DFT results

At the r²SCAN+rVV10 level, Tb4Sb3 (I-43d) shows a ħω_p (intraband, unscreened) of 2.37 eV, a lowest plasmon frequency of 15.30 eV, a solar absorptance α_s (opaque) of 54 %, a T_lum (film thickness 10 nm) of 43 % and an average interband contribution to Im(ε) in the 800–2500 nm range of 21.
According to r²SCAN+U, Ba2La2NiO12Te2 (#148) has a 11 component of the elastic stiffness tensor in Voigt notation of 212 GPa, a 12 component of the elastic stiffness tensor in Voigt notation of 84.0 GPa, a 13 component of the elastic stiffness tensor in Voigt notation of 61.1 GPa, a 33 component of the elastic stiffness tensor in Voigt notation of 157 GPa, a 44 component of the elastic stiffness tensor in Voigt notation of 50.5 GPa and a 14 component of the elastic stiffness tensor in Voigt notation of 13.1 GPa.
At the r2SCAN meta-GGA level, BaGa2MgSn2 (#164) shows a ρλ along the worst axis of 79.1 ×10⁻¹⁶ Ω m².
According to r2SCAN meta-GGA, Rb2Ag4S3 (C2/m) has a calculated electronic band gap of 0.4 eV.